Calculated properties

compound; space group; case; functional; remark; result
Mn4O7; P-1; -; r2SCAN; -; frequency of the lowest-lying optic mode at the zone centre 148 cm-1
orthorhombic ZnSiN2; Pna21; -; r2SCAN; -; "electronic contribution to the dielectric constant 4.79; frequency of the lowest-lying optical mode 145 cm-1; frequency of the highest optical mode at the Γ point (LO–TO splitting included) 1022 cm-1; dielectric factor 1/ε∞ − 1/ε0 in the Fröhlich coupling 0.1017"
orthorhombic RbMoSbO6; Ima2; -; r2SCAN; -; E_form -1.97 eV/atom
GaAl4Sb5; Imm2; -; r2SCAN+rVV10; -; magnetization M 0.00 Bohr magnetons per atom
tetragonal LaPd2O4; I4_1/a; -; r2SCAN; the magnetic order is undecided; magnetization M 0.06 Bohr magnetons per atom
monoclinic SbTeSe4; P2/m; -; r2SCAN+rVV10; with spin-orbit coupling; decomposition energy ΔEd (compound minus competing phases) 45 meV per atom
SrLaAl3O7; Cmm2; -; HSE06; -; calculated Eg^dir 6.27 eV
orthorhombic Nd3AlSe6; Cmc2_1; (021) facet; r2SCAN+rVV10; -; E_surf 0.65 J/m^2
ZnSc2O4 spinel; -; -; r2SCAN, of the electrons alone, at long wavelengths; -; "linear birefringence 0.000; refraction index 2.037"
Sr7ZrN6; Pbcn; -; a photodiode's simulation (drift-diffusion, with HSE06's gap and AMSET on r2SCAN's bands); -; "PD bandwidth 3.21 GHz; bandwidth-efficiency product (BEP) 3.21 GHz; saturation photocurrent density 288.3 A/cm²; quantum efficiency η at λ = 355 nm 100 %"
cubic VCo; Pm-3m; -; r2SCAN; -; "theoretical density 7.57 g cm⁻³; decomposition energy ΔEd (compound minus competing phases) -48 meV per atom; E_coh 4.85 eV/atom; electronic DOS g(EF) 0.42 per eV per atom"
monoclinic YPtF7; P2_1/c; -; r2SCAN0; -; calculated band-gap energy 6.00 eV
Zr3Sb; I-4; -; Meep, on r2SCAN; -; "wire-grid polarisation extinction ratio for 365 nm light 24.9 dB; TM transmittance of the wire-grid polarizer at 365 nm 65 %"
Ag2MgGeS4; Pc; temperature: 600, bands: hse06, carriers: electrons, doping: 19; phonons at Γ and the response to a field (r2SCAN); -; "static dielectric constant used in AMSET 8.0; effective polar-optical-phonon (POP) energy 34 meV"
monoclinic Ca2BiMnO6; P2_1/c; temperature: 300; Boltzmann equation in the hybrid HSE06; without scattering by spins; "orientation-averaged phonon thermal conductivity at 300 K calculated with the HSE06 hybrid functional 2.15 W m⁻¹ K⁻¹; smallest principal value of the HSE06 BTE lattice thermal conductivity tensor at 300 K 1.99 W m⁻¹ K⁻¹; ratio of κL along the most conductive direction to that along the least conductive at 300 K (Boltzmann transport, HSE06) 1.13"
tetragonal LaNi2GeSb; P4/nmm; -; r2SCAN+rVV10; -; magnetization M 0.00 Bohr magnetons per atom